{"compound": "Ta5Nb3C2N2", "space_group": "P3m1", "method": "PBEsol+DMFT", "largest lasting moment of a d shell in the paramagnet [μB]": 0.050, "largest instantaneous moment of a d shell [μB]": 1.689}
{"compound": "CrPd2Au6", "space_group": "C2/m", "system": "(010) surface, 4.0 Å film", "method": "PBEsol+DMFT", "remark": "not the ground state", "largest lasting moment of a d shell in the paramagnet [μB]": 4.691, "largest instantaneous moment of a d shell [μB]": 4.726}
{"compound": "TaMn5Al4", "space_group": "P4/mmm", "method": "PBEsol+DMFT", "largest lasting moment of a d shell in the paramagnet [μB]": 2.289, "largest instantaneous moment of a d shell [μB]": 2.760}
{"compound": "Sr3Ta2TiO9", "space_group": "P-3m1", "system": "neutral O vacancy (next to 1 Ta and 1 Ti), 30-atom cell", "method": "PBEsol+DMFT", "largest lasting moment of a d shell in the paramagnet [μB]": 0.658, "largest instantaneous moment of a d shell [μB]": 1.496}
{"compound": "1T-vanadium disulfide", "system": "silver on the vanadium site (Ag_V), substituted fraction x = 1/9", "method": "PBEsol+DMFT", "largest lasting moment of a d shell in the paramagnet [μB]": 0.550, "largest instantaneous moment of a d shell [μB]": 1.870}
{"compound": "YMnFeGe2", "system": "(100) thin film, ~8 Å thick, outermost Mn replaced by Cu", "method": "PBEsol+DMFT", "largest lasting moment of a d shell in the paramagnet [μB]": 1.689, "largest instantaneous moment of a d shell [μB]": 2.521, "mass enhancement of the quasiparticles": 2.679}
{"compound": "Ti3VAl2C2", "space_group": "P-3m1", "system": "phosphorus on the carbon site (P_C) (site 3 of 3), 25% P doping", "method": "PBEsol+DMFT", "largest lasting moment of a d shell in the paramagnet [μB]": 0.218, "largest instantaneous moment of a d shell [μB]": 1.816}
{"compound": "VNi", "space_group": "Cmmm", "method": "PBEsol+DMFT", "largest lasting moment of a d shell in the paramagnet [μB]": 0.233, "largest instantaneous moment of a d shell [μB]": 1.911, "mass enhancement of the quasiparticles": 1.395}
{"compound": "VNi4Si3", "space_group": "P4/mmm", "method": "PBEsol+DMFT", "largest lasting moment of a d shell in the paramagnet [μB]": 0.730, "largest instantaneous moment of a d shell [μB]": 1.994, "mass enhancement of the quasiparticles": 1.482}
{"compound": "NiGaAlO4", "space_group": "Imma", "system": "Sn substituting for Ga, 1 in 4", "method": "PBEsol+DMFT", "remark": "not the ground state", "largest lasting moment of a d shell in the paramagnet [μB]": 1.874, "largest instantaneous moment of a d shell [μB]": 1.910}
{"compound": "Co5Se8", "space_group": "F-43m", "method": "PBEsol+DMFT", "largest lasting moment of a d shell in the paramagnet [μB]": 0.539, "largest instantaneous moment of a d shell [μB]": 1.584, "mass enhancement of the quasiparticles": 1.479}
{"compound": "Nb4N5", "space_group": "I4/m", "method": "PBEsol+DMFT", "largest lasting moment of a d shell in the paramagnet [μB]": 0.089, "largest instantaneous moment of a d shell [μB]": 1.550}
{"compound": "Cd2Mn3O8", "space_group": "C2/m", "system": "nitrogen on the oxygen site (N_O) (site 1 of 3), substituted fraction x = 1/16", "method": "PBEsol+DMFT", "remark": "not the ground state", "largest lasting moment of a d shell in the paramagnet [μB]": 2.962, "largest instantaneous moment of a d shell [μB]": 3.158}
{"compound": "CaCuF5", "space_group": "P-1", "method": "PBEsol+DMFT", "remark": "not the ground state", "largest lasting moment of a d shell in the paramagnet [μB]": 1.806, "largest instantaneous moment of a d shell [μB]": 1.851}
{"compound": "Mn3Al10", "space_group": "P63/mmc", "method": "PBEsol+DMFT", "largest lasting moment of a d shell in the paramagnet [μB]": 0.993, "largest instantaneous moment of a d shell [μB]": 2.142}
{"compound": "zircon-type lutetium orthovanadate", "space_group": "I41/amd", "system": "hydrogen on the oxygen site (H_O), substituted fraction x = 1/24", "method": "PBEsol+DMFT", "largest lasting moment of a d shell in the paramagnet [μB]": 0.987, "largest instantaneous moment of a d shell [μB]": 1.649}